Formula; Space group; Case; expt.; Method; Remark; Result
ordered MgSe0.25Te0.75; R3m, rhombohedral; (11-20) facet, film thickness 11.2 Å; -; HSE06; -; IP 6.32 eV
CaNiIn2; -; (001) film, about 8 Å thick; -; r2SCAN; -; N(E) within ~0.2 eV of EF 0.689 states/eV per atom
VCu3S3Te; R3m, rhombohedral; Bi_Te center, substitution level 1/4; -; r2SCAN; -; "a-axis lattice constant 7.945 Å; length of lattice vector c 9.165 Å; ⟨d⟩ from the doped site to its 4 NNs 2.673 Å; relative change in mean atomic volume 0.224 %"
laitakarite (Bi4Se3); -; -; -; LDA; -; computed gap between the highest occupied and lowest unoccupied levels 0.000 eV
ordered Hf0.5Zr0.5Se1.5Te0.5; C2/m, monoclinic; atomically thin sheet, 1 monolayer; -; HSE06+D3; -; computed band gap 0.65 eV
Hf2CN4; P-3m1; (10-11) surface, 11.3 Å film; -; HSE06; -; "mean NN distance 1.708 Å; vertical distance between the film's topmost and bottommost nuclei 10.11 Å; minimum distance between any two atoms 1.218 Å"
Pd9FeMg2; P4/mmm, tetragonal; neutral Mg_Pd center (site 3 of 4), 48-site supercell, all Δμ = 0 relative to the elemental phases; -; PBEsol; -; energy of formation -0.84 eV
MnV2Ti2; I4/mmm, tetragonal; -; -; HSE06; -; N(E) within ~0.2 eV of EF 0.617 states/eV per atom
Al7Co2Fe2; C2/m, monoclinic; (100) facet, film thickness 8.9 Å; -; HSE06; doubtful; spin polarisation in the vicinity of the Fermi level 24.13 %
tetragonal cerium orthoniobate; -; (001) facet, film thickness 11.2 Å; -; HSE06; -; total magnetic moment per atom 0.17 μB/atom
AlNiCoFe; F-43m, cubic; Mn_Co center, substitution level 1/8; -; PBEsol; -; "N(E) within ~0.4 eV of EF 0.946 states/eV per atom; spin polarisation in the vicinity of the Fermi level -51.30 %; largest atomic spin magnetic moment 2.749 μ_B"
Au2MgO4; C2/c, monoclinic; neutral V_Mg center, supercell size: 28 atoms; -; r2SCAN; -; "total spin moment per cell 2 μ_B; largest atomic spin magnetic moment 0.418 μ_B"
In2AuNi; P-3m1, trigonal; -; -; PET-OMat-S (machine-learned potential); -; "shear modulus (VRH average) 24.83 GPa; VRH-averaged elastic modulus E 67.23 GPa; C11 97.91 GPa; C12 65.26 GPa; C13 53.89 GPa; C33 155.2 GPa"
Pd13Mo3; Amm2, orthorhombic; -; -; MS1; -; N(E) within ~0.4 eV of EF 0.885 states/eV per atom
Al2Ga3InAs6; Pm, monoclinic; -; -; HSE06; -; "computed largest eigenvalue gap in the neighborhood of the Fermi level 1.317 eV; computed gap between the highest occupied and lowest unoccupied levels 1.317 eV"
CoMo4Nb5; P4/mmm, tetragonal; (110) facet, film thickness 9.0 Å; -; r2SCAN; -; surface energy σ 2.46 J m-2
SrMgZn2Si2; P-3m1; (11-20) surface, 8.4 Å film; -; WC; -; electron work function 3.39 eV
NiY6Br10; P-1, triclinic; Se_Br center (site 4 of 5), substitution level 1/20; -; r2SCAN; -; substitutional energy 0.89 eV
Ti3Cr5; Im-3m; -; -; LDA; doubtful: the smearing may have much effect on the result; total magnetic moment per atom 0.00 μB/atom
La2AgF8; C2/m; Ba substituting for La, 1 in 6; -; HSE06; -; N(E) within ~0.4 eV of EF 0.161 states/eV per atom
PtCaAs; Pmc21, orthorhombic; -; PtCaAs (I41md): band gap = 0 eV (a metal, no gap); r2SCAN; -; computed band gap 0.00 eV
MnCaOS; Cmc21, orthorhombic; (100) facet, film thickness 9.4 Å; -; LDA; not the ground state; largest atomic spin magnetic moment 4.698 μ_B
CoFe4Zr5; P4/mmm, tetragonal; (110) facet, film thickness 8.8 Å; -; r2SCAN+rVV10; -; electron work function 4.21 eV
TiLiRb2Cl6; P-3m1, trigonal; -; -; r2SCAN; -; total magnetic moment per atom 0.10 μB/atom
In2Ni3PdZr2; P-4m2, tetragonal; Hf_Zr center, substitution level 1/8; -; N12; -; N(E) within ~0.4 eV of EF 0.701 states/eV per atom
Zn2BaAsSb; P4/nmm, tetragonal; -; -; PBEsol; -; atomic volume 23.6 Å³/atom
In4As3Sb; P1; neutral As-on-Sb antisite, 32-atom cell; -; r2SCAN; -; computed gap between the highest occupied and lowest unoccupied levels 0.000 eV
AgGeSeS2; C2/m, monoclinic; -; -; LDA; -; N(E) within ~0.2 eV of EF 0.542 states/eV per atom
scandium oxide bromide; Pmmn, orthorhombic; atomically thin sheet, N = 2 layers; -; rVV10; -; cleavage energy Ecl 0.28 J m-2
PtBaS6; P-1, triclinic; -; -; PBE0-1/3; -; computed band gap 3.69 eV
Pt4NiRu; Amm2, orthorhombic; -; -; PBEsol+DMFT; -; "largest lasting magnetic moment of any d shell in the paramagnetic regime 0.456 μ_B; largest instantaneous d-shell magnetic moment 1.669 μ_B; mass enhancement factor 1.412"
USiS; P4/nmm; (100) surface, 3.7 Å film; -; LDA; -; "N(E) within ~0.2 eV of EF 1.896 states/eV per atom; spin polarisation in the vicinity of the Fermi level 75.18 %; largest atomic spin magnetic moment 1.915 μ_B"